{"formula": "L12 Au3Cu", "case": "(111) slab, film 11.5 angstroms in thickness", "xc": "GGA-PBEsol", "electron work function [eV]": 5.25}
{"formula": "MnP-type PdSn", "case": "(100) slab, film 9.1 angstroms in thickness", "xc": "rev-vdW-DF2", "electron work function [eV]": 4.47}
{"formula": "TiW", "sg": "Cmmm", "case": "(010) slab, film 9.0 angstroms in thickness", "xc": "r2SCAN meta-GGA", "electron work function [eV]": 4.70}
{"formula": "Sb4Se3Te3", "case": "Bi substituting for Se (site 3 of 3) in a sheet, 1 in 6", "xc": "r2SCAN meta-GGA", "remark": "doubtful", "electron work function [eV]": 5.11}
{"formula": "NiCdSn2", "case": "thin (10-10)-oriented layer, ~7 Å thick, indexed on the ordered crystal's axes, outermost Sn replaced by Ga", "xc": "DFT-LDA", "electron work function [eV]": 4.28}
{"formula": "D019 Zr3Al", "case": "(0001) slab, film 10.0 angstroms in thickness", "xc": "optB86b-vdW", "electron work function [eV]": 4.18}
{"formula": "GeCSi6", "sg": "Cm", "case": "(010) slab, film 9.3 angstroms in thickness", "xc": "GGA-PBE", "electron work function [eV]": 4.88}
{"formula": "Au3CuSn4", "sg": "C2/m", "case": "(100) slab, film 5.4 angstroms in thickness", "xc": "r2SCAN meta-GGA", "electron work function [eV]": 4.55}
{"formula": "TaMn2 Laves phase", "case": "(10-10) slab, film 4.1 angstroms in thickness", "xc": "r2SCAN meta-GGA", "remark": "doubtful", "electron work function [eV]": 4.38}
{"formula": "delta′-NbN", "sg": "P63/mmc", "case": "(11-20) slab, film 8.9 angstroms in thickness", "xc": "GGA-PBEsol", "electron work function [eV]": 3.95, "expt.": "NbN (phase not stated): work function = 3.92 eV"}
{"formula": "YP", "sg": "Fm-3m", "case": "(001) surface, 5.6 Å film", "xc": "PBE+SOC", "electron work function [eV]": 3.79}
{"formula": "TaWN2", "sg": "P-6m2", "case": "(11-20) slab, film 7.3 angstroms in thickness", "xc": "r2SCAN+SOC", "electron work function [eV]": 4.66}